Computed values

samarium dysprosium gold antimonide Sm₂DyAu₃Sb₄ [#122]; r²SCAN; E_form: -0.97 eV per atom
ruthenium tantalum oxide Ru₂TaO₆ [#136]; r²SCAN; E_form: -1.87 eV per atom
ordered CaSe₀.₅S₀.₅ [#166]; r²SCAN+rVV10; E_form: -2.40 eV per atom
intermetallic CoIr₁₄Ga₁₅Al [#160]; r²SCAN; E_form: -0.46 eV per atom
Ba₂CuTaNb₂O₁₀ [#123]; r²SCAN; E_form: -2.88 eV per atom
chromium niobium molybdenum oxide CrNb₂Mo₂O₁₄ [#8]; r²SCAN+rVV10; E_form: -2.26 eV per atom
KSbTe₂ [#166]; r²SCAN+rVV10; E_form: -0.61 eV per atom
Li₂TeO₄ [#15]; r²SCAN+rVV10; E_form: -1.67 eV per atom